MgPt3In2 (P2/m); DFT (r2SCAN); L*: 80; a* coordinate in CIELAB color space: 2; CIELAB b*: 7; CIE 1976 a,b chroma: 7
NaAg3VSe4 (P-43m); r2SCAN+rVV10; E_f: -0.49 eV atom⁻¹
Li6NBr2Cl (I4/m); DFT (r2SCAN); dNN(Li–N): 1.90 Å; dNN(Li–Cl): 2.46 Å; dNN(Li–Br): 2.72 Å
Ag3ZrF8 (Pm-3m); DFT (r2SCAN); reflectivity (450 nm): 10 %; reflectivity (550 nm): 7 %; reflectivity (633 nm): 6 %; reflectivity (650 nm): 6 %